Calculated properties

With MACE-MPA-0 (machine-learned potential), we obtain for LaLu3O6 (P3m1) a mean atomic volume of 13.6 Å3/atom.
With PET-OMat-S (machine-learned potential), we obtain for HgBe2STe2 (P3m1, trigonal) a C44 of 22.59 GPa and a ν_VRH of 0.350.